Calculated properties

At the r2SCAN+SOC level, Mo1 Pd1 Ti2 (Fm-3m) shows a mean density of states in a window of roughly ±0.4 eV centred on E$_F$ of 0.536 states/eV per atom.
At the GGA-PBEsol level, Hf2 N3 Y1 (Immm) shows a mean density of states in a window of roughly ±0.4 eV centred on E$_F$ of 0.243 states/eV per atom.
According to HSE, the neutral Cu vacancy (VCu) in Co4 Cu1 Nb1 (F-43m) (24 atoms per supercell) has a mean density of states in a window of roughly ±0.4 eV centred on E$_F$ of 0.355 states/eV per atom, a DOS spin polarization near E$_F$ of -10.34 % and a maximum local spin moment of 1.995 μB.
At the LDA level, Cr2 O8 Sr3 (C2) shows a mean density of states in a window of roughly ±0.4 eV centred on E$_F$ of 0.392 states/eV per atom, a DOS spin polarization near E$_F$ of 92.11 % and a maximum local spin moment of 0.825 μB.
According to optB88-vdW, a neutral Ru-on-Ir antisite in Ru3Ir2Cu2Al3 (P-1) (30-atom cell) has a mean density of states in a window of roughly ±0.4 eV centred on E$_F$ of 0.922 states/eV per atom.
According to HSE, a W substitutional on vanadium (W$_\text{V}$) in Ga1 Hf1 V1 (I4/mmm) (1 of 10 replaced) has a mean density of states in a window of roughly ±0.4 eV centred on E$_F$ of 0.595 states/eV per atom.
At the r2SCAN+SOC level, Nb1 Rh1 (P4/mmm) shows a mean density of states in a window of roughly ±0.4 eV centred on E$_F$ of 0.814 states/eV per atom.
According to HSE12s, Ti3AgCu4 (Pmm2) has a mean density of states in a window of roughly ±0.4 eV centred on E$_F$ of 0.582 states/eV per atom.
At the vdW-DF-cx level, A15 V$_3$Pt (Pm-3n) shows a mean density of states in a window of roughly ±0.4 eV centred on E$_F$ of 1.237 states/eV per atom.
At the GGA-PBEsol level, a Ni substitutional on Fe (NiFe) (site 2 of 3) in Co3 Fe2 Ge1 (P-3m1) (1 of 12 replaced) shows a mean density of states in a window of roughly ±0.4 eV centred on E$_F$ of 0.890 states/eV per atom, a DOS spin polarization near E$_F$ of -53.04 %, a cell spin magnetic moment of 53.21 μB and a maximum local spin moment of 2.787 μB.
At the SG4 level, a Ga substitutional on Ta (GaTa) in θ-TaN (P-6m2) (1 of 18 replaced) shows a mean density of states in a window of roughly ±0.4 eV centred on E$_F$ of 0.249 states/eV per atom.
According to LDA, ZrTaNb9 (Cm) has a mean density of states in a window of roughly ±0.4 eV centred on E$_F$ of 1.400 states/eV per atom and a ΔE$_{mix}$ vs. C2/m Ta$_2$Nb$_9$ and C2/m Zr$_2$Nb$_9$ of 6.484 meV/atom.
According to MS-PBEl, a Mg substitutional on Na (MgNa) (site 1 of 2) in Ag1 Cl6 Na2 Pb1 (R3) (1 of 8 replaced) has a mean density of states in a window of roughly ±0.4 eV centred on E$_F$ of 0.324 states/eV per atom.
According to r²SCAN, a Mn substitutional on Si (MnSi) in tetragonal Pt$_2$Si (1 of 8 replaced) (remark: doubtful: the cell's symmetry or starting geometry may have kept it from a lower structure) has a mean density of states in a window of roughly ±0.4 eV centred on E$_F$ of 0.340 states/eV per atom.
At the v2-sregTM level, P substituting for N in LaIrSiN (P4/nmm) (1 in 8) shows a mean density of states in a window of roughly ±0.4 eV centred on E$_F$ of 0.297 states/eV per atom.
According to BEEF-vdW, Ga1 In1 Sb2 (R3m) has a mean density of states in a window of roughly ±0.4 eV centred on E$_F$ of 0.063 states/eV per atom.